Simulation summary

- ordered LaIn0.25Ga0.75 (R-3m): HSE06 (remark: doubtful: it includes the strain energy of another functional's geometry) formation energy -0.63 eV/atom
- Sr2Au3Ga6 (P-62m): MACE-MPA-0 (machine-learned potential) formation energy -0.52 eV/atom
- Nb5S4 (I4/m): r²SCAN+SOC (remark: doubtful: it includes the strain energy of another functional's geometry) formation energy -1.04 eV/atom
- In5AlN4P2 (P3m1): LDA (remark: doubtful: it includes the strain energy of another functional's geometry) formation energy -0.21 eV/atom
- CPb3 (Pmmn): r2SCAN formation energy 0.79 eV/atom
- Ca2MgTe3 (Immm): r2SCAN formation energy -1.58 eV/atom
- Cs2H2SSe (P-1): r²SCAN+D3(BJ) (remark: doubtful: it includes the strain energy of another functional's geometry) formation energy -0.92 eV/atom
- Ti4ZnN3 (P63/mmc): optB88-vdW formation energy -1.55 eV/atom
- NiRh3Al8 (Pm-3m): HSE06 (remark: doubtful: it includes the strain energy of another functional's geometry) formation energy -0.74 eV/atom
- Ni4Al (I4/m): r²SCAN+rVV10 formation energy -0.27 eV/atom
- InAl2As2Sb (I-4m2): PBEsol formation energy -0.23 eV/atom
- Hf3MnN (Cmcm): PBEsol formation energy -0.84 eV/atom